Computed values

CHf2N2Nb [I4mm, tetragonal] by DFT-PBEsol → V/N 11 A^3/atom
AlGaTi10 [C2/m, monoclinic] by PET-OMat-S (machine-learned potential) → V/N 17 A^3/atom
NbPd2 [Fmmm, orthorhombic] by DFT-HSE06 → V/N 16 A^3/atom
CoP2Rh4Sr [Immm, orthorhombic] by DFT-PBEsol → V/N 15 A^3/atom